First-principles data

low-density amorphous structure of InGaZnO4 at 4.75 grams per cubic centimetre, O atom (bonded to 1 In and 2 Ga; 3.26 Å from the defect) at interstitial H (charge +1; as a hydroxyl; nearest metals Ga at 2.6 Å, In at 2.8 Å, Ga at 2.9 Å, Zn at 3.0 Å and Zn at 3.4 Å) by r2SCAN meta-GGA (remark: not checked against measurements; a learned potential made the glass; without the cell's charged background, about 0.2 eV higher per unit of positive charge; with the core hole its sign may differ) → initial-state ΔBE(O 1s) vs. the O mean in the defect-free film -0.04 eV, initial-state chemical shift of the O 1s XPS binding energy from the same atom's defect-free value 0.11 eV